{"formula": "epitaxial V film lattice-matched in plane to fcc Co(100)", "xc": "PBEsol", "remark": "the same calculation in r2SCAN+rVV10 missed its lab check on wetting", "film growth energy per atom for ML 1 with unstrained bulk metal as the reference (negative sign = wetting) [eV]": 0.04, "energy per atom to add ML 2, referenced to strain-free bulk metal [eV]": -0.14, "surface energy change Δγ at 1 ML, with the film metal referenced to its bulk [J/m2]": 0.11, "burial energy per atom of the first monolayer, below the substrate's top layer [eV]": -0.23}